Simulation summary

compound; space group; system; theory; remark; result
Ta(NH2)I2(ads) → Ta(NH2)I(ads) + I(ads) on ε-TaN(10-11) (N termination); -; -; optB88-vdW//rev-vdW-DF2; this method puts whole depositions too far uphill; ΔE of reaction with adsorbates at infinite separation -0.47 eV
Ta; Im-3m, No. 229; P at an interstitial site (P_i); RPBE + defect scattering theory; -; residual resistivity per atomic percent in the dilute limit 8.62 μΩ cm per at.%
amorphous HfO2 on monolayer WSe2; -; "O atom (bonded to 3 Hf at 2.06 to 2.14 Å; 6.4 Å into the amorphous HfO2 from the interface) in a stack"; HSE06 on HSE06+D3(BJ) geometries; one small model of the interface; IAO atomic charge of oxygen in the electronic ground state -0.78 e
the reaction TiNF* → TiN* + F* on N/Ti-terminated TiN(100); -; -; harmonic transition-state theory on optB88-vdW//rev-vdW-DF2; the same calculation in rev-vdW-DF2 missed its lab check on barriers; "log10(k1/s⁻¹), forward step, T = 200 °C -5.8; log10(k1/s⁻¹), forward step, T = 300 °C -2.6; log10(k1/s⁻¹), forward step, T = 400 °C -0.3; log10 kb (s⁻¹ per site, unit coverages) at 300 °C 6.0"